Calculated properties

Compound	Symmetry	System	Functional	Remark	Result
a 6-atom Ag cluster on graphene	-	lowest form found, unreacted with the surface	r²SCAN+rVV10	this method missed its lab check	cluster binding energy per atom vs. separated adatoms on the surface (positive = bound) 1.48 eV; energy per metal atom referenced to the bulk phase of the metal 1.42 eV; binding energy per atom relative to free atoms (positive = bound) 1.75 eV; energy to split into supported clusters of 4 and 2 atoms 2.32 eV; energy to split into supported clusters of 3 and 3 atoms 2.81 eV
the gas-phase ligand exchange NbBr5 + Al(C2H5)3 → Nb(C2H5)Br4 + Al(C2H5)2Br	-	-	transition-state theory with Eckart tunneling on r²SCAN-D4//ωB97X-D3(BJ)	not checked against measurements; overstated, as the saddle lies below the reactants	log₁₀ of the rate coefficient in cm³ molecule⁻¹ s⁻¹ at 100 °C in the high-pressure limit -10.3; log₁₀ of the rate coefficient in cm³ molecule⁻¹ s⁻¹ at 200 °C in the high-pressure limit -11.5; log₁₀ of the rate coefficient in cm³ molecule⁻¹ s⁻¹ at 300 °C in the high-pressure limit -12.4; log₁₀ of the rate coefficient in cm³ molecule⁻¹ s⁻¹ at 400 °C in the high-pressure limit -12.9
bare RuAl(110) surface	-	surface Ru atom (bonded to H, 6 Al and 4 Ru, and to C of the adsorbate; 0.1 Å above the adsorbate-free surface's top heavy atom; one of 2 alike) beside intact adsorbed MgCp2, coverage 1.00 per nm²	PBEsol ΔSCF on r²SCAN+rVV10 geometries	its lab check passed, but had no case like this; partly dissociated, with a bond stretched by over 18%; its calibration, in a metal, may not carry over; at best metastable, as a reacted form is lower	Ru 3d5/2 XPS peak position on a Fermi-referenced binding-energy scale calibrated with one measured line 278.71 eV
bare W(110)	-	N atom (in H7NSi3; bonded to 3 Si, and to W of the surface) of reacted trisilylamine (split into H8NSi3 (on W) and H (on W)), coverage 0.88 per nm²	PBEsol ΔSCF on r²SCAN+rVV10 geometries	not checked against measurements; other products may be lower	N 1s binding energy shift relative to N bonded to 3 Si in gas-phase SiH$_{3}$(NSi$_{2}$H$_{6}$), with the work function of the adsorbate-free surface added -1.51 eV
isolated neutral B–O atom pair	-	lowest electronic state found, relative to the separate atoms	scalar-relativistic Hartree-Fock	not checked against measurements	energy relative to the separated atoms at R = 0.6 Å 69.98 eV; energy relative to the separated atoms at R = 0.7 Å 32.89 eV; energy relative to the separated atoms at R = 0.8 Å 12.54 eV; energy relative to the separated atoms at R = 0.9 Å 1.846 eV; energy relative to the separated atoms at R = 1 Å -3.350 eV
Cu2O	Pn-3m	vacancy of Cu next to interstitial H, charge 0, atom: O with 1 H at 1.04 Å and 3 Cu at 1.89 Å, 1.0 Å from the defect	PBEsol ΔSCF on r²SCAN geometries	such values missed their lab check	O 1s core-level binding energy shift from the defect-free crystal 0.81 eV
Si2 Ti1	Fddd	germanium atom occupying a silicon lattice site ($\mathrm{Ge_{Si}}$), rich limits set by the pure elements or spontaneous vacancies, ignoring other compounds	PBEsol on r²SCAN geometries	not checked against measurements	solution energy of Ge under Ti-rich conditions, relative to bulk Ge -0.68 eV; solution energy of Ge under Si-rich conditions, relative to bulk Ge 0.32 eV
B-doped layered hexagonal GaN (20.8% of cation sites, layers held flat)	-	stress-free, one quasi-random Ga38B10N48 cell	r2SCAN	not checked against measurements	lattice parameter a 3.069 Å; lattice parameter c 5.498 Å
adsorbed Ni atom on Al/Ni-terminated NiAl(211) (CsCl type)	-	ideal cut	r²SCAN + transition-state theory with r²SCAN vibrations	this method missed its lab check on pure metals' adatoms; its lowest form is Ni on Al's site plus Al adatom; uses lower magnetic states in which it wasn't relaxed	log10 of the in-plane defect diffusivity perpendicular to [01$\bar{1}$] in cm²/s at 300 °C -8.6; base-10 logarithm of the surface mass-transport coefficient δD in cm³ s⁻¹ across [01$\bar{1}$] at 100 °C, stoichiometric material -27.4; base-10 logarithm of the surface mass-transport coefficient δD in cm³ s⁻¹ across [01$\bar{1}$] at 300 °C, stoichiometric material -21.3; base-10 logarithm of the surface mass-transport coefficient δD in cm³ s⁻¹ across [01$\bar{1}$] at 400 °C, stoichiometric material -19.6
bare Ru(0001) slab	-	N atom (bonded to 2 C and Ti) of intact adsorbed Ti(NMe2)4, coverage 0.99 per nm²	r²SCAN ΔSCF on r²SCAN+rVV10 geometries	its lab check passed, but had no case like this; the hole is probably overscreened in this small cell; a charge-transfer final state, so the main line may lie higher	N 1s XPS peak position on a Fermi-referenced binding-energy scale calibrated with one measured line 397.78 eV
interstitial F atom in a stack of amorphous SiO$_{2}$ between two Ru(0001) electrodes, with 1.1 excess O atoms per nm²	-	1.7 Å from the electrode's outer plane at interface 1, 10.5×10¹³ per cm²	PBEsol	one site in one model; not checked against measurements	formation energy at the Fermi energy of the electrode, using the F$_{2}$ molecule as the chemical potential reference -3.18 eV
amorphous Ga-Zn oxide (Ga:Zn = 1:5)	-	Zn atom (bonded to 4 O; 3.33 Å from the defect) at an O vacancy holding two H (charge 0; as two H on metals; the missing O was bonded to 4 Zn; nearest metals Zn at 1.7 Å, Zn at 1.8 Å, Zn at 2.8 Å, Zn at 2.9 Å and Zn at 3.7 Å)	HSE06 on r²SCAN geometries	such values missed their lab check; a learned potential made the glass	⁶⁷Zn C_Q 27.3 MHz
W in place of one Pd atom 4.5 Å below the Pd(111) surface	-	-	BEEF-vdW on rescaled rev-vdW-DF2 geometries	the same calculation in rev-vdW-DF2 missed its lab check on pure metals	W_Pd defect formation energy with chemical potentials from solid W and solid Pd -1.15 eV
non-crystalline Ga$_{2}$O$_{3}$	-	Ga atom (bonded to 5 O at 1.87 to 2.14 Å), defect-free, quenched sample 3	r²SCAN with semicore states	such values missed their lab check; a learned potential made the glass	C_Q (e²qQ/h) of ⁷¹Ga -19.4 MHz
dissociation of TaF$_{2}$Cl$_{2}$ into TaFCl$_{2}$ and F in the gas phase	-	-	ωB97M-V//ωB97X-D3(BJ)	not checked against measurements; a ground state's spin is unsure; spin-contaminated	ΔE$_{diss}$(0 K) 5.77 eV
3C-SiC:In (F-43m, 0.926% of Si sites, [In] = 4.5×10²⁰ cm⁻³)	-	periodic array of neutral dopants, at the undoped r2SCAN lattice, no spin-orbit coupling	TASK on r²SCAN geometries	not checked against measurements	calculated undoped host band gap 1.990 eV